Calculated properties

Compound; Space group; Theory; Result
NiRh₆Ir; C2/m; DFT-r2SCAN; Fermi-level density of states 1.16 per eV per atom
Fe₄Ni₁₅Pt; P4/mmm; DFT-r2SCAN; "first-neighbor distance r(Fe–Ni) 2.46 Å; nearest-neighbour spacing d(Ni–Ni) 2.47 Å; first-neighbor distance r(Ni–Pt) 2.50 Å"
Li₄ZrF₈; Pnma; DFT-r2SCAN; "shear modulus 40.3 GPa; elastic modulus (E) 101 GPa; lateral contraction ratio ν 0.25; theoretical density 3.51 g/cm^3; B 67.7 GPa; universal elastic anisotropy index 0.10"
KSbPo2; C2/c; r2SCAN+rVV10; "Vzz at the K nucleus 1.70 ×10²¹ V/m²; quadrupole asymmetry parameter for potassium 0.41; abs(CQ) for K 2.47 MHz; highest nuclear quadrupole resonance frequency of potassium 1.27 MHz; Vzz at the Sb nucleus -12.4 ×10²¹ V/m²; quadrupole asymmetry parameter for antimony 0.93"
Bi₂ScRhO₆; P2₁/c; DFT-r2SCAN; cell volume per atom 12.6 Å³/atom
Pd₈CuSi₂; Immm; DFT-r2SCAN; "unscreened plasma energy of the conduction electrons 4.26 eV; minimum unscreened plasma energy over polarizations 4.05 eV; plasmonic FOM (−Re ε/Im ε) at 633 nm 0.45; solar-weighted absorptance of an optically thick sample 35 %; T_lum (film thickness 10 nm) 25 %; hyperbolic bandwidth 0.00 eV"
Gd₃BiO₄I₄; Amm2; r2SCAN+rVV10; absolute local spin moment on Gd including SOC 6.83 Bohr magnetons
Rb3La2InO6; C2/m; DFT-r2SCAN; "mean Bader basin volume V_Bader of Rb 24.0 Å3; mean Bader basin volume V_Bader of La 19.1 Å3; mean Bader basin volume V_Bader of In 13.2 Å3; mean Bader basin volume V_Bader of O 16.1 Å3"
Sm₅Ga₃; P4/ncc; DFT-r2SCAN; "product of resistivity and electron mean free path along the least favourable axis 47.2 ×10⁻¹⁶ Ω m²; spin polarization of the current -1 %"
Ca₂Mg₃Rh₂; C2/m; DFT-r2SCAN; "shear modulus 27.0 GPa; elastic modulus (E) 69.5 GPa; lateral contraction ratio ν 0.29; theoretical density 3.91 g/cm^3; B 54.2 GPa; universal elastic anisotropy index 0.64"
VAlAsO; P4/nmm; DFT-r2SCAN; Fermi-level density of states 0.38 per eV per atom
Zr₂NiAl; P2₁/m; DFT-r2SCAN; "Vzz at the Ni nucleus -2.20 ×10²¹ V/m²; quadrupole asymmetry parameter for nickel 0.75; abs(CQ) for Ni 8.60 MHz; highest nuclear quadrupole resonance frequency of nickel 4.68 MHz; Vzz at the Al nucleus -2.07 ×10²¹ V/m²; quadrupole asymmetry parameter for aluminum 0.29"